DFT results

r2SCAN meta-GGA gives Zr6Si (Fmmm) a V/N of 21.8 Å³/atom. r²SCAN+U+rVV10 gives Mn(O2)(OH)2·4H2O (C2/c, monoclinic) a V/N of 8.2 Å³/atom. r2SCAN meta-GGA gives CoNbC (P4/mmm, tetragonal) a V/N of 11.9 Å³/atom. r2SCAN meta-GGA predicts that Pd5CoSiB (Pmc21, orthorhombic) has a V/N of 13.2 Å³/atom. r²SCAN+U predicts that Al2Ti3O5 (C2/m) has a V/N of 10.6 Å³/atom. r2SCAN meta-GGA predicts that Zn2Ni2H (Cmce, orthorhombic) has a V/N of 10.0 Å³/atom. r2SCAN meta-GGA predicts that Y2HfSi (I4/mmm) has a V/N of 26.0 Å³/atom. r²SCAN+U gives VCaO2 (R-3m, rhombohedral) a V/N of 11.6 Å³/atom. r²SCAN+rVV10 predicts that ZnMgGe2As3P (P1, triclinic) has a V/N of 22.7 Å³/atom. r2SCAN meta-GGA gives Co2GeB (P-6m2, hexagonal) a V/N of 10.4 Å³/atom. r²SCAN+rVV10 gives SnHf2O5 (Pnma, orthorhombic) a V/N of 14.8 Å³/atom. r2SCAN meta-GGA predicts that Cu2HfO3 (P-1) has a V/N of 12.0 Å³/atom.